Computed values

Within r²SCAN, CdS (F-43m) (in tension along [111], other stresses relaxed) is found to have a minimum acoustic wave modulus ρv_min² (15% strain in tension) of 5.8 GPa.
Within r²SCAN, BeO (beryllium oxide) (P6_3mc) (wurtzite, uniaxial tension along [2-1-10], all other stress components relaxed) (remark: past the first instability in r2SCAN) is found to have a minimum acoustic wave modulus ρv_min² (22.5% strain in tension) of -932.6 GPa.
Within r²SCAN, Mo3Al (Pm-3n) (Cr3Si-type, (001)[010] shear, other stress components relaxed) is found to have an effective elastic constant of the slowest sound wave at shear strain γ = 28% of 26.0 GPa.
RuSi (ruthenium monosilicide) (Pm-3m) (uniaxial strain ⊥ (111), zero transverse strain) was studied in r²SCAN (remark: past the first instability in r2SCAN), where its minimum acoustic wave modulus ρv_min² (9% strain in tension) equals 48.6 GPa, its minimum acoustic wave modulus ρv_min² (12% strain in tension) equals 36.6 GPa and its minimum acoustic wave modulus ρv_min² (21% strain in tension) equals 3.2 GPa.
Within r²SCAN, TaN (tantalum nitride) (P-6m2) (structure type WC, tensile axis ∥ [2-1-13], other σij = 0) is found to have a minimum acoustic wave modulus ρv_min² (10% strain in tension) of 107.4 GPa and a minimum acoustic wave modulus ρv_min² (12.5% strain in tension) of 27.0 GPa.
Within r²SCAN, ZrC (zirconium carbide) (Fm-3m) (under (001)[110] shear, all other stress components relaxed) is found to have an effective elastic constant of the slowest sound wave at shear strain γ = 24.5% of 10.2 GPa.